When a surface Hf atom (bonded to 3 O and 4 F, and to N of the adsorbate; 2.1 Å below the adsorbate-free surface's top heavy atom) beside intact adsorbed pyridine on fluorinated monoclinic HfO2(-111), with 18.3 F per nm² (coverage 0.76 per nm²) is calculated with PBEsol ΔSCF on r2SCAN+rVV10 geometries (remark: its lab check passed, but had no case like this; the surface is metastable, as it has a lower form; its calibration, in a metal, may not carry over; a bond of the surface opens; less sure for a transition metal in a compound), the core-level Hf 4f7/2 binding energy (from the vacuum level of the adsorbate-free surface, calibrated to one measured line) is 24.14 eV. We ran LAK on r2SCAN geometries on an In atom (with a share of the trapped electrons; neighbours O at 2.06, 2.12, 2.12 and 2.42 Å; nearest metal In at 3.03 Å; 1.76 Å from the defect) at an O vacancy (charge 0; the missing O was bonded to 3 In; nearest metals In at 1.8 Å, In at 2.0 Å, In at 2.0 Å, Ga at 3.2 Å and In at 3.6 Å) in a-In-Ga-O (cation ratio In:Ga = 1:1) (remark: such values missed their lab check, which had only other elements; a learned potential made the glass) and found that its quadrupole coupling C_Q of ¹¹⁵In is 278 MHz and its field-gradient asymmetry η is 0.39. When the etch step *AlF2 + *O + HF(g) + H2O(g) → *AlF2-F + *O-H + H2O(g) (HF splitting its H-F bond over AlF2 and O, with H2O as the proton's relay) on amorphous Al2O3 slab carrying 7.2 F atoms per nm² of surface (initial bonded neighbors of the site's Al atom: F 1.65 Å, F 1.72 Å, O 1.79 Å, O 1.82 Å, 1.11 nm² slab cell) is calculated with r2SCAN+rVV10 (remark: not checked against measurements; one patch of a glass that a learned potential made; one site of one small amorphous model; other bonds change too; the surface is metastable, as it has a lower form), the reaction energy (from the separated reactants to the separated products) is -0.66 eV, the reaction energy (from the separated reactants to the separated products, at the best site found) is -2.09 eV and the reaction energy (from the separated reactants to the adsorbed products, before desorption) is -1.82 eV. We ran harmonic transition-state theory on RPBE//rev-vdW-DF2 on the reaction AlH3(N(CH3)3)* → AlH3* + N(CH3)3* on Mo(110) precovered with 10.7 F per nm² (1.12 nm² surface supercell) (remark: the layer rearranges into a higher form than its reference, and a lower one may exist; an adsorbed state may be short-lived; it may split as it lands; the layer has a lower arrangement that the search missed; the barrier may be too high, as the path starts above the reactants' lowest state; only an estimate, as no saddle converged; may be too fast, as any rise to the separated fragments isn't counted) and found that its log10 of the forward rate constant in s⁻¹ (200 °C) is -5.5, its log10 of the forward rate constant in s⁻¹ (300 °C) is -2.2 and its log10 of the forward rate constant in s⁻¹ (400 °C) is 0.1. When an O atom (bonded to 1 In, 1 Ga and 1 Zn; 2.55 Å from the defect) at interstitial H (charge -1; as H on metal; nearest metals Ga at 1.5 Å, Zn at 2.3 Å, Ga at 2.5 Å, Ga at 2.9 Å and Zn at 3.0 Å) in InGaZnO4 in the amorphous state is calculated with DFT (r2SCAN) (remark: such values missed their lab check; a learned potential made the glass; the structure isn't a minimum in HSE06; usually not the lowest form at this charge), the quadrupole coupling C_Q of ¹⁷O is 5.07 MHz and the field-gradient asymmetry η is 0.80. We ran r2SCAN-D4//ωB97X-D3(BJ) on gaseous Se(NEtMe)(OH) (name: (ethylmethylamido)(hydroxo)selenium) (remark: not checked against measurements; the ion is at best metastable) and found that its adiabatic ionization energy is 7.43 eV. When H interstitial in amorphous In2O3 (180-atom cell, configuration 4) is calculated with DFT (r2SCAN) (remark: a learned potential made the glass; the activation energy is too high, to judge by measurements), the long-range migration barrier from the deepest site (charge +1) is 1.37 eV. When Cr_Y in YAl3N4 (Cm) (chemically ordered alloy) is calculated with DFT (r2SCAN), the distance from the Cr atom to its nearest neighbour, N (charge -1) is 2.04 Å and the displacement of the Cr atom from the lattice site (charge -1) is 0.10 Å. We ran HISS on a molecule of O2 occupying an interstice in an amorphous oxide of Ga and Zn in the atomic ratio 1:1 (located by a void, where at net charge 0 it sits as triplet molecular O2, one end forming a 2.46 Å Zn–O bond and the other O free of metal bonds, electron chemical potential at the CBM, referred to gaseous O2) (remark: a learned potential made the glass; not checked against measurements, and a related check on crystals missed; without dispersion; one site in one model) and found that its formation energy (charge 0) is 0.71 eV, its formation energy (charge -1) is -0.41 eV and its formation energy (charge -2) is -1.68 eV. We ran ωB97X-D3(BJ) on an intermediate in the gas-phase ligand-exchange reaction MoF6 + TiCl4 → MoClF5 + TiCl3F (total spin 0, having both the existing and the new bonds) and found that its Mo-F distance (bond that the reaction breaks) is 2.05 Å, its Mo-F Mayer bond order (bond that the reaction breaks) is 0.45, its Ti-Cl distance (bond that the reaction breaks) is 2.37 Å, its Ti-Cl Mayer bond order (bond that the reaction breaks) is 0.64, its Mo-Cl distance (bond that the reaction forms) is 2.58 Å and its Mo-Cl Mayer bond order (bond that the reaction forms) is 0.67. When the reaction cyclo[C(CHCH)CCHCHCHCH]* → cyclo[C(CCH)CCHCHCHCH]* + H* on Ru(10-15) is calculated with RPBE//rev-vdW-DF2, the activation barrier from the adsorbed reactant is 0.25 eV. When a Xe atom (no bond to the surface) of reacted XeF2 (split into Xe (with no bond to the surface), CH3F (with CH3 from the slab, with no bond to the surface) and F (on Si)) on SiO2 (amorphous, Si-CH3 coverage 4.1 nm⁻²) (adsorbate coverage of 0.69 per nm²) is calculated with PBEsol ΔSCF on r2SCAN+rVV10 geometries (remark: not checked against measurements; one small patch, and a learned potential made the glass; other products may be lower), the core-level Xe 3d5/2 binding-energy shift (relative to Xe bonded to 2 F in gaseous XeF2) is -4.39 eV. When cyclopentadiene adsorbed on Si/Ti-terminated Ti5Si3(0001) is calculated with detailed balance with unit sticking on r2SCAN+rVV10//rev-vdW-DF2 (remark: the same calculation in rev-vdW-DF2 missed its lab check on binding energies; run without spin, with rev-vdW-DF2's change with spin added; the program warned about an electronic state), the log10 of the desorption rate constant in s⁻¹ (200 °C) is -7.2, the log10 of the desorption rate constant in s⁻¹ (300 °C) is -2.8 and the log10 of the desorption rate constant in s⁻¹ (400 °C) is 0.2. We ran r2SCAN on r2SCAN+rVV10 geometries on a surface Al atom (bonded to 6 Al, and to Cl of the adsorbate; 0.3 Å above the adsorbate-free surface's top heavy atom) beside the adsorbed product of the step MoO2Cl2 → MoO2Cl* + Cl* on bare Al(111) (coverage 0.91 per nm²) (remark: not fully relaxed in its magnetic state; the product may have lower forms) and found that its Bader charge of Al (ground state) is 0.77 e and its Bader charge of Al (with the core hole, counting its charge) is -0.41 e. When a vacancy of Al next to interstitial H in wurtzite AlN (P63mc) (charge -1, spin 1/2, about Cs symmetry, nucleus: N with 3 Al at 1.87 Å, with the most spin) is calculated with hybrid DFT (HSE06), the isotropic ¹⁴N hyperfine coupling a is 26.7 MHz, the axial ¹⁴N hyperfine coupling b (A∥ = a + 2b) is 35.6 MHz, the quadrupole coupling eQVzz/h of ¹⁴N is 5.21 MHz, the field-gradient asymmetry η is 0.03, the net spin on the atom (in its Voronoi cell) is 0.767 electrons and the net s spin on the atom (in its PAW sphere) is 0.019 electrons. When polar orthorhombic (Pca21) Hf0.5Zr0.5O2 (Hf16Zr16O64 SQS (one configuration), (001) film strained biaxially by 0%, collective polarization reversal, o-t-o path) is calculated with DFT (r2SCAN) (remark: the same calculation in r2SCAN+rVV10 missed its lab check; real films switch at far lower fields), the intrinsic coercive field from the path's steepest slope (forward) is 14.2 MV/cm and the intrinsic coercive field from the path's steepest slope (backward) is 14.1 MV/cm. When a Zn atom (bonded to 4 O; 3.73 Å from the defect) (the lower in coupling of 2 such) at an O vacancy holding one H (charge +1; as H on metal; the missing O was bonded to 4 Zn; nearest metals Zn at 2.0 Å, Zn at 2.0 Å, Zn at 2.0 Å, Zn at 3.0 Å and Zn at 3.4 Å) in a-InGaZnO (In:Ga:Zn = 1:1:4) is calculated with DFT (r2SCAN) (remark: such values missed their lab check; a learned potential made the glass), the quadrupole coupling C_Q of ⁶⁷Zn is -31.7 MHz and the field-gradient asymmetry η is 0.78. When TiRhSi (Pnma) (structure optimized with r2SCAN, axes chosen so that c > a > b) is calculated with DFT (r2SCAN), the mean Fermi velocity is 2.24 ×10⁵ m/s. When the reaction CH3CH2CH2CH* → CH3CH2CH2C* + H* on N/Ti-terminated TiN(100) is calculated with RPBE//rev-vdW-DF2, the activation barrier from the adsorbed reactant is 1.12 eV. When a free-standing (011) slab of polar orthorhombic (Pca21) ZrO2 with 8 cation layers (polar axis along c, under +1.5% biaxial strain, 1 OH⁻ adsorbed on the positive surface and 1 H⁺ on the negative surface per 39 Å² cell) is calculated with one-shot HSE06 on r2SCAN+rVV10 orbitals and geometries (remark: not checked against measurements), the surface energy (mean of both faces, relative to the equally strained crystal and free H2O at 0 K) is 1.06 J/m², the energy relative to the bulk monoclinic (P21/c) phase without strain and free H2O at 0 K is 404.5 meV per cation and the energy of the equally strained crystal that it was cut from relative to the bulk monoclinic (P21/c) phase without strain is 80.6 meV per cation. We ran ωB97M-V//ωB97X-D3(BJ) on the dissociation of an isolated BCl(PH3) molecule into B(PH3) and Cl⁻ upon capture of a free electron (remark: not checked against measurements; a ground state's spin is unsure; the neutral has a lower form) and found that its thermochemical threshold energy at 0 K is 1.39 eV. When the gas-phase dissociation NEtMe → C2H5 + NMe (parent molecule: ethylmethylaminyl radical) is calculated with ωB97M-V//ωB97X-D3(BJ) (remark: not checked against measurements), the bond dissociation energy at 0 K is 3.10 eV. We ran r2SCAN-D4//ωB97X-D3(BJ) on the gas-phase dissociative ionization e⁻ + VMe4 → VMe3⁺ (rearranged) + CH3 + 2 e⁻ (remark: not checked against measurements) and found that its thermochemical threshold energy at 0 K is 9.07 eV. We ran unimolecular rate theory on CCSD(T)//PBE0-D3(BJ) on gaseous Al(N(CH3)2)2(MeCp) (10 Pa in 100 Pa N2) (remark: the same calculation in ωB97M-V missed its lab check on main-group rates) and found that its log10 of an upper bound on the total one-step unimolecular decomposition rate in s⁻¹ (100 °C) is -12.0, its log10 of an upper bound on the total one-step unimolecular decomposition rate in s⁻¹ (200 °C) is -5.9, its log10 of an upper bound on the total one-step unimolecular decomposition rate in s⁻¹ (300 °C) is -1.6, its log10 of an upper bound on the total one-step unimolecular decomposition rate in s⁻¹ (400 °C) is 0.7 and its temperature at which an upper bound on the total one-step unimolecular decomposition rate reaches 0.01 s⁻¹ is 290 °C. When the gas-phase reaction SnH3(tBu) → SnH4 + Me2C=CH2 is calculated with PBE0-D3(BJ), the magnitude of the transition state's imaginary frequency is 1130 cm-1, the C-H distance in the transition state (breaking bond) is 1.727 Å, the Sn-C distance in the transition state (breaking bond) is 2.430 Å and the Sn-H distance in the transition state (forming bond) is 1.955 Å. We ran PBE0-D3(BJ) on the gas-phase reaction Fe(acnac)2 → Fe(acnac) + acnac (acnac: 4-methylamino-3-penten-2-onato) (remark: not checked against measurements; a ground state's spin is unsure) and found that its bond dissociation enthalpy at 298 K is 461.6 kJ/mol and its reaction entropy at 298 K and 1 bar is 206 J/(mol K). We ran ωB97M-V//ωB97X-D3(BJ) on the gas-phase dissociation Zn(NMe2)2⁻ → Zn(NMe2)⁻ + NMe2 (remark: not checked against measurements; the ion is at best metastable) and found that its dissociation energy at 0 K is 1.52 eV. When intact adsorbed hexafluoroacetylacetone (enol) on Ir(111) slab with a p(2×2) array of O adatoms in threefold fcc positions (¼ monolayer) (adsorbate coverage of 0.98 per nm²) is calculated with r2SCAN on r2SCAN+rVV10 geometries (remark: a bond of the surface opens), the work function with the adsorbate is 5.73 eV. When the V_O–V_O pair in ordered Hf0.5Zr0.5O2 (Pc) (polar orthorhombic phase, Hf and Zr in alternate (001) planes, charge 0, on the O site with 2 Hf at 2.12 to 2.24 Å and 2 Zr at 2.15 to 2.26 Å, atom: Hf with 5 O at 2.07 to 2.18 Å, 2.1 Å from the defect) is calculated with r2SCAN ΔSCF (remark: such values missed their lab check, which had only other elements; the frozen core may make Hf's shifts 10 to 20% too large), the core-level Hf 4f binding-energy shift (relative to the perfect crystal) is -0.92 eV, the initial-state part of the Hf 4f shift (relative to the perfect crystal) is -0.30 eV and the final-state (screening) part of the Hf 4f shift (relative to the perfect crystal) is -0.62 eV. We ran r2SCAN+rVV10 on CF3C2H4SH adsorbed on a-Si3N4 slab terminated by NH2 (4.3 nm⁻²) and NH (4.3 nm⁻²) (1.16 nm² surface unit cell) (remark: one patch of a glass that a learned potential made; the slab has a lower form) and found that its shortest distance from the molecule's H to the surface's N is 2.03 Å, its shortest distance from the molecule's S to the surface's H is 2.59 Å and its net Bader charge of the adsorbed molecule is -0.05 e. We ran optB86b-vdW on a two-quintuple-layer α-In2Se3 slab with stacking sequence AbBcA-BaCcB and both tetrahedral sides turned away from the van der Waals gap (vertical pressure Pz = 4 GPa, site labels in bottom-up order, uppercase anions) (remark: not checked against measurements; a layer's own planes slip at some shifts, so it may keep its form only by symmetry; sensitive to the choice of valence shells) and found that its interlayer spacing between the facing atomic planes is 2.490 Å. When Si2H6 adsorbed on the bare (110) facet of Ta (coverage 0.81 per nm², reacted: split into Si2H2 (on Ta) and 4 × H (on Ta), 4 Si-H bonds opened) is calculated with vdW-DF2 (remark: the same calculation in r2SCAN+rVV10 missed its lab check), the reactive adsorption energy from the gas (negative if exothermic) is -4.43 eV.